Calculated properties

When a vacancy of O next to interstitial H in alpha-Al2O3 (R-3c) (charge +1, C2 symmetry) is calculated with RPBE at r²SCAN's lattice (remark: the H fills the vacancy), the mean H–Al distance (defect H to 2 Al neighbours) is 1.894 Å.

We ran HSE06 at r²SCAN's lattice on a vacancy–H defect pair (V<sub>O</sub>–H<sub>i</sub>) in rhombohedral LaAlO<sub>3</sub> (R-3c) (q = +1, point group C2) (remark: the H fills the vacancy) and found that its mean H–Al distance over 2 neighbors of the defect H atom in a 80-site cell with one k-point is 2.012 Å.